Computed values

With PET-MAD-S 1.6 (machine-learned potential), we obtain for Rb2AsGeH [P21/m] (on the lattice of Rb2AsSnH) a polycrystalline shear modulus in the Voigt-Reuss-Hill approximation of 9.56 GPa, a Hill Young's modulus E_H of 22.51 GPa, a ν_VRH of 0.177, a longitudinal wave velocity of the polycrystalline aggregate of 2.696 km/s, a transverse wave speed c_T in a polycrystalline solid of 1.689 km/s and a Debye temperature (elastic) of 175.1 K.

Calculations on CrPd5As [P4/mmm] with PET-OMat-S (machine-learned potential) (remark: not the ground state) yield a polycrystalline shear modulus in the Voigt-Reuss-Hill approximation of 51.43 GPa, a Hill Young's modulus E_H of 138.1 GPa, a C11 of 189.8 GPa, a C12 of 130.4 GPa, a C13 of 120.9 GPa and a C33 of 193.1 GPa.

With EAM (force field), we obtain for Ti3Mo [Cmcm, #63] a polycrystalline shear modulus in the Voigt-Reuss-Hill approximation of 53.17 GPa, a Hill Young's modulus E_H of 140.3 GPa, an energy relative to the Immm phase of -3.59 meV atom⁻¹, a ν_VRH of 0.320, a longitudinal wave velocity of the polycrystalline aggregate of 5.890 km/s and a transverse wave speed c_T in a polycrystalline solid of 3.032 km/s.

Calculations on Cd8SeS3Te4 [C2, #5] with Stillinger-Weber (force field) yield a polycrystalline shear modulus in the Voigt-Reuss-Hill approximation of 26.37 GPa, a Hill Young's modulus E_H of 67.09 GPa, a ν_VRH of 0.272, a longitudinal wave velocity of the polycrystalline aggregate of 3.885 km/s, a transverse wave speed c_T in a polycrystalline solid of 2.174 km/s and a Debye temperature (elastic) of 233.2 K.